First-principles data

As substituting for Si at the Σ3 (112)[1-10] symmetric tilt grain boundary in diamond-cubic Si (substituting for Si 0.5 Å from the boundary plane, charge 0, one solute atom per 1.45 nm²) was studied in DFT-r2SCAN (remark: not checked against measurements; a carrier is delocalized, so it depends on the cell's size), where its segregation energy from substitutional solution in bulk silicon (negative when the solute is bound) equals -0.10 eV.